Computed values

Fd-3m MgIn2S4(100) on Cmc21 Bi2GeO5(100) was studied in r²SCAN+rVV10 with HSE06 band edges, where its VBO (MgIn2S4 relative to Bi2GeO5) equals 0.861 eV and its CBO (MgIn2S4 relative to Bi2GeO5) equals 0.0558 eV.
the tetragonal GeO2(101)/monoclinic ZnSiO3(100) interface was studied in r²SCAN+rVV10 with HSE06 band edges, where its VBO (GeO2 relative to ZnSiO3) equals 0.378 eV and its CBO (GeO2 relative to ZnSiO3) equals -1.42 eV.
Within r²SCAN+rVV10 with HSE06 band edges, the orthorhombic AlInN2(010) [wurtzite (10-10)]/rhombohedral Ga2O3(01-12) interface is found to have a VBO (AlInN2 relative to Ga2O3) of 1.74 eV and a CBO (AlInN2 relative to Ga2O3) of -0.379 eV.
the monoclinic HfO2(10-1)/orthorhombic InPO4(010) interface was studied in r²SCAN+rVV10 with HSE06 band edges, where its VBO (HfO2 relative to InPO4) equals 1.29 eV and its CBO (HfO2 relative to InPO4) equals 2.42 eV.
R-3c GaF3(11-20) on P212121 BaGeO3(001) was studied in r²SCAN+rVV10 with HSE06 band edges, where its VBO (GaF3 relative to BaGeO3) equals -3.10 eV and its CBO (GaF3 relative to BaGeO3) equals -0.840 eV.
Within r²SCAN+rVV10 with HSE06 band edges, the cubic NaBr(110)/orthorhombic RbO(001) interface is found to have a VBO (NaBr relative to RbO) of -4.09 eV and a CBO (NaBr relative to RbO) of -2.25 eV.
Within r²SCAN+rVV10 with HSE06 band edges, the cubic CdTe(110)/cubic MgSe2(110) interface, lattice match 2 is found to have a VBO (CdTe relative to MgSe2) of 0.843 eV and a CBO (CdTe relative to MgSe2) of -0.532 eV.
Within r²SCAN+rVV10 with HSE06 band edges, the rock-salt LiF(100)/cubic Cu3TaSe4(100) interface is found to have a VBO (LiF relative to Cu3TaSe4) of -4.57 eV and a CBO (LiF relative to Cu3TaSe4) of 4.88 eV.
the cubic ZnSe(110)/cubic Ba2MgWO6(110) interface was studied in r²SCAN+rVV10 with HSE06 band edges, where its VBO (ZnSe relative to Ba2MgWO6) equals 2.03 eV and its CBO (ZnSe relative to Ba2MgWO6) equals 0.0875 eV.
F-43m InP(100) on R3m GeTe(11-20) was studied in r²SCAN+rVV10 with HSE06 band edges, where its VBO (InP relative to GeTe) equals -0.797 eV and its CBO (InP relative to GeTe) equals -0.121 eV.
Within r²SCAN+rVV10 with HSE06 band edges, the orthorhombic LaYO3(100)/cubic BaSnO3(110) interface is found to have a VBO (LaYO3 relative to BaSnO3) of 0.230 eV and a CBO (LaYO3 relative to BaSnO3) of 4.00 eV.
Pnma PbCl2(101) on R-3m RbYS2(10-14) was studied in r²SCAN+rVV10 with HSE06 band edges, where its VBO (PbCl2 relative to RbYS2) equals -1.47 eV and its CBO (PbCl2 relative to RbYS2) equals -0.433 eV.
P63mc AlN(11-20) on Fd-3m C(110) was studied in r²SCAN+rVV10 with HSE06 band edges, where its VBO (AlN relative to C) equals -2.17 eV and its CBO (AlN relative to C) equals -1.83 eV.
Fm-3m NaBr(100) on Fm-3m MgSe(100) was studied in r²SCAN+rVV10 with HSE06 band edges, where its VBO (NaBr relative to MgSe) equals -1.62 eV and its CBO (NaBr relative to MgSe) equals 1.18 eV.
Within r²SCAN+rVV10 with HSE06 band edges, the cubic ZnSe(110)/cubic GaAs(110) interface is found to have a VBO (ZnSe relative to GaAs) of -1.01 eV and a CBO (ZnSe relative to GaAs) of 0.0216 eV. As measured, the interface of GaAs with ZnSe has a valence band offset of 0.96 eV (GaAs's edge is the higher, (110) face, ZnSe grown on GaAs at 300 °C, XPS) and a conduction band offset of 0.05 eV (in size, crystalline ZnSe on GaAs(100), photoemission).
Within r²SCAN+rVV10 with HSE06 band edges, the half-Heusler LiZnP(110)/cubic BeS(110) interface is found to have a VBO (LiZnP relative to BeS) of 1.95 eV and a CBO (LiZnP relative to BeS) of -0.274 eV.
Within r²SCAN+rVV10 with HSE06 band edges, P212121 BaSiO3(001) on F-43m ZnS(110) is found to have a VBO (BaSiO3 relative to ZnS) of -1.94 eV and a CBO (BaSiO3 relative to ZnS) of 1.11 eV.
the hexagonal AlN(11-20)/trigonal SrMg2N2(10-11) interface, lattice match 3 was studied in r²SCAN+rVV10 with HSE06 band edges, where its VBO (AlN relative to SrMg2N2) equals -1.18 eV and its CBO (AlN relative to SrMg2N2) equals 1.52 eV.
Within r²SCAN+rVV10 with HSE06 band edges, P3121 BeF2(10-11) on P42/mnm SnO2(100) is found to have a VBO (BeF2 relative to SnO2) of -2.68 eV and a CBO (BeF2 relative to SnO2) of 5.54 eV.
Fm-3m MgO(100) on C2/m As2Te3(100) was studied in r²SCAN+rVV10 with HSE06 band edges, where its VBO (MgO relative to As2Te3) equals -1.43 eV and its CBO (MgO relative to As2Te3) equals 4.60 eV.
Within r²SCAN+rVV10 with HSE06 band edges, the trigonal MgCl2(0001)/rhombohedral LaCuO2(01-12) interface is found to have a VBO (MgCl2 relative to LaCuO2) of -3.78 eV and a CBO (MgCl2 relative to LaCuO2) of -0.593 eV.
P63mc ZnO(0001)B on Fd-3m Si(111), fit 3 was studied in r²SCAN+rVV10 with HSE06 band edges, where its VBO (ZnO relative to Si) equals -2.24 eV and its CBO (ZnO relative to Si) equals -0.831 eV. In experiments on the interface of ZnO with Si, the valence band offset is 3.37 eV (Si's edge is the higher, film, B-doped hydrogenated microcrystalline Si on Al-doped ZnO, corrected for band bending, hard X-ray photoelectron spectroscopy).
Cc Ga2Se3(010) on Fd-3m Si(110) was studied in r²SCAN+rVV10 with HSE06 band edges, where its VBO (Ga2Se3 relative to Si) equals -1.04 eV and its CBO (Ga2Se3 relative to Si) equals -0.100 eV.
P-3m1 MgCl2(0001) on P-4m2 CdZnTe2(112) [zincblende (110)] was studied in r²SCAN+rVV10 with HSE06 band edges, where its VBO (MgCl2 relative to CdZnTe2) equals -3.64 eV and its CBO (MgCl2 relative to CdZnTe2) equals 1.83 eV.